Computed values

crystal & case & method & remark & log10 of the net rate per site in s⁻¹, ignoring competing reactions (150 °C) & log10 of the net rate per site in s⁻¹, ignoring competing reactions (250 °C) & log10 of the net rate per site in s⁻¹, ignoring competing reactions (350 °C) \\
\hline
amorphous SiO₂ with 4.1 OH/nm² & reaction O-H* + Ru(tmm)(CO)3 → O-Ru(CO)3(tmm·H)* (Ru(tmm)(CO)3 = tricarbonyl(trimethylenemethane)ruthenium) at a full inhibitor layer of butanoic acid (bound by nPrCOOH + OH* → C4H7O2* + H2O; 3.4 per nm²), less one molecule per cell,, supercell area 1.45 nm², p_gas = 10 Pa & transition-state theory on rev-vdW-DF2//r2SCAN+rVV10 & not checked against measurements; an unconfirmed saddle; one patch of a glass that a learned potential made; the product can fall back, so it assumes a further step that takes 1 s; the slab has a lower form; with estimated vibrations & -8.9 & -10.0 & -10.7 \\